## MgO (1 0 0)
r²SCAN results
ionization energy: 5.44 eV
measured: ionisation energy = 6.7 eV (rock-salt, (100) face)